compound; symmetry; theory; specific heat cv at 298 K [kJ/(kg K)]
clinopyroxene manganese metagermanate; -; r2SCAN+U; 0.535
La2Hf2O5Se2; I4/mmm; r2SCAN meta-GGA; 0.268